DFT results

Crystal & Symmetry & System & Functional & Result & measured \\
\hline
Ca$_9$Si$_3$Sb$_2$ & P-3m1 & - & HSE06 & calculated min. direct gap 1.23 eV & - \\
HfZrNi$_2$ intermetallic & Pmma & - & r2SCAN & atomic volume 16.3 Å^3/atom & - \\
ruthenium iridium boride (RuIr$_2$B$_2$) & P6$_3$/mmc & - & r2SCAN & N(E$_F$) 0.51 per eV per atom & - \\
NaBiBe4N4 & I422 & - & r2SCAN & ρ$_{calc}$ 4.98 g/cm^3; energy relative to competing phases 315 meV per atom; cohesive energy of the solid 4.35 eV/atom & - \\
LiIO3 & P63 & - & r2SCAN & ρ$_{calc}$ 4.52 g/cm^3; energy relative to competing phases -65 meV per atom; cohesive energy of the solid 3.27 eV/atom & density 4.502 g/cm³ (305 K) \\
Ca2Bi2TeCl5 & R-3m & - & r2SCAN+rVV10 & net spin moment 0.00 μ_B/atom & - \\
NiFeO$_2$(OH)$_2$ & P1 & - & r2SCAN+rVV10 & atomic volume 8.7 Å^3/atom & - \\
HfMoSi & Pnma & no spin & PBE & E$_f$ -0.70 eV/atom & - \\
ScNi$_3$Be intermetallic & Pm-3m & - & r2SCAN & E$_f$ -0.18 eV/atom & - \\
manganese chromium selenide (MnCr$_2$Se$_4$) & C2/m & - & r2SCAN+rVV10 & maximum magnetic moment on an individual atom 4.27 μ_B; magnetization 0.00 T; energy of the lowest non-ferromagnetic order relative to the ferromagnetic state -16 meV per magnetic atom & - \\
chromium iridium nitride (Cr$_3$IrN) & Pm-3m & - & r2SCAN & atomic volume 11.7 Å^3/atom & - \\
rubidium potassium gold telluride (RbKAu$_2$Te$_2$) & P-3m1 & - & HSE06 with spin-orbit coupling & calculated electronic band gap 0.00 eV & - \\